Calculated properties

When Ba2Sr7 (P-3m1) is calculated with r2SCAN+D3(BJ)+SOC, the computed band gap Eg is 0.00 eV.

When Nb (Fd-3m) is calculated with HSEsol, the computed band gap Eg is 0.00 eV. When Nb (phase not stated) is measured, the band gap is 0 eV (a metal, no gap).

When MgZn2S2Te(100) (Imm2) (8.0 Å thick) is calculated with DFT-LDA, the computed band gap Eg is 1.87 eV.

When Y2Cu2GeSn (P3m1) is calculated with HSE06 hybrid DFT, the computed band gap Eg is 0.00 eV.

We ran PBEsol+D3(BJ) on Mg6Zn2SeS5Te2 (Fmm2) and found that its computed band gap Eg is 1.40 eV.

We ran DFT (PBEsol) on NiAl2(100) (I4/mmm) (8.0 Å thick) and found that its computed band gap Eg is 0.00 eV.

We ran r2SCAN meta-GGA on TiTaW2 (Imm2) and found that its computed band gap Eg is 0.00 eV.

When BaPdAg2 (R-3m) is calculated with HSEsol, the computed band gap Eg is 0.00 eV.

We ran HSE06 hybrid DFT on Ti6O2N (P42/mnm) and found that its computed band gap Eg is 0.00 eV.

We ran r2SCAN meta-GGA on ordered Ta2W0.5Mo0.5(110) (P4/mmm) (6.8 Å thick) and found that its computed band gap Eg is 0.00 eV.

We ran HSE06 hybrid DFT on Sc3Ga(311) (Pm-3m) (7.8 Å thick) and found that its computed band gap Eg is 0.00 eV.

We ran HSE06 hybrid DFT on the (11-20) surface of V3Cr4 (R3m) (8.1 Å film) and found that its computed band gap Eg is 0.00 eV.

We ran HSEsol on PdNiIn3(10-10) (P-3m1) (11.5 Å thick) and found that its computed band gap Eg is 0.00 eV.

We ran HSE06 hybrid DFT on Co2Se3(0001) (R-3c) (10.3 Å thick) (remark: doubtful) and found that its computed band gap Eg is 0.42 eV.

We ran HISS on CeCoGeH(101) (P4/nmm) (10.4 Å thick) and found that its computed band gap Eg is 0.00 eV.

We ran r2SCAN meta-GGA on Sn5Se5S(100) (C2/m) (12.2 Å thick) and found that its computed band gap Eg is 0.00 eV.